Calculated properties

O at the Σ9 (221)[1-10] symmetric tilt grain boundary in fcc Ir, 1.13 solute atoms per nm²
functional: DFT-r2SCAN
remark: this method missed its lab check
energy change on moving the solute from its most stable bulk Ir site to the most stable segregation site (negative if bound): -0.85 eV